hcp Fe by TPSS (remark: doubtful) → mean density of states in a window of roughly ±0.2 eV centred on E_F 1.221 states/eV per atom, avg. Fermi velocity v_F 3.642 10⁵ m/s
face-centered cubic Pd by PBE → mean density of states in a window of roughly ±0.2 eV centred on E_F 2.249 states/eV per atom, avg. Fermi velocity v_F 2.694 10⁵ m/s
WTiTe4 (Cm, #8) by rev-vdW-DF2 → mean density of states in a window of roughly ±0.2 eV centred on E_F 0.646 states/eV per atom
InPS2 (P-6m2, #187) by PBEsol → mean density of states in a window of roughly ±0.2 eV centred on E_F 0.309 states/eV per atom, avg. Fermi velocity v_F 6.807 10⁵ m/s
gamma-Nb4N3 (I4/mmm), +2% biaxial strain in the (001) plane by LDA → mean density of states in a window of roughly ±0.2 eV centred on E_F 0.422 states/eV per atom
ordered Ag3OCl0.5I0.5 (P4/mmm, #123) by r2SCAN (remark: doubtful) → mean density of states in a window of roughly ±0.2 eV centred on E_F 0.045 states/eV per atom
HfTa2NbC4 (Cm, #8), -1.5% (001) biaxial strain by LDA → mean density of states in a window of roughly ±0.2 eV centred on E_F 0.309 states/eV per atom, strain energy E_s 11.72 meV atom⁻¹, average in-plane normal stress (+ tensile, − compressive) -11.68 GPa
ThNi2Si2 (I4/mmm, #139) by AM05 → mean density of states in a window of roughly ±0.2 eV centred on E_F 0.551 states/eV per atom
InScAsI (P-6m2, #187), at a pressure of 1 GPa by r²SCAN+rVV10 → mean density of states in a window of roughly ±0.2 eV centred on E_F 0.505 states/eV per atom
Zn2PbSn (Pm, #6), at the lattice parameters of Zn2PbBi by revPBE → mean density of states in a window of roughly ±0.2 eV centred on E_F 0.440 states/eV per atom, avg. Fermi velocity v_F 10.09 10⁵ m/s
LiAg2P (Fm-3m, #225) by MS2 → mean density of states in a window of roughly ±0.2 eV centred on E_F 0.112 states/eV per atom
WMo (R3), -1.2% biaxial strain in the (10-10) plane by r2SCAN → mean density of states in a window of roughly ±0.2 eV centred on E_F 0.435 states/eV per atom, strain energy E_s 6.770 meV atom⁻¹, average in-plane normal stress (+ tensile, − compressive) -5.386 GPa
TiVCl6 (P-31m, #162), +0.8% uniaxial strain parallel to [0001] by PBE+D3(BJ) → mean density of states in a window of roughly ±0.2 eV centred on E_F 0.640 states/eV per atom, spin polarization P close to the Fermi level 69.68 %, maximum local spin moment 1.864 Bohr magnetons, σ_uniaxial (tensile > 0) 0.622 GPa
CdTi4P4S (I4/mmm, #139), at a pressure of 8 GPa by TPSS → mean density of states in a window of roughly ±0.2 eV centred on E_F 0.597 states/eV per atom
Hf4Mo2BN (P-3m1, #164) by r2SCAN → mean density of states in a window of roughly ±0.2 eV centred on E_F 0.897 states/eV per atom
VWN2 (Pmm2), +0.8% biaxial strain in the (001) plane by PBE → mean density of states in a window of roughly ±0.2 eV centred on E_F 0.500 states/eV per atom, strain energy E_s 2.856 meV atom⁻¹, average in-plane normal stress (+ tensile, − compressive) 6.405 GPa